Simulation summary

When Mo substituting for Al at the (211) twin boundary in θ-CuAl2 (1.36 solute atoms per nm²) is calculated with DFT-r2SCAN (remark: may include another fault beside the boundary), the min. Mo-Al interatomic distance, d_min is 2.59 angstrom, the min. Mo-Cu interatomic distance, d_min is 2.74 angstrom, the Bader charge on the molybdenum solute is -0.90 e and the GB expansion along the plane normal, referenced to the clean GB is 0.02 angstrom.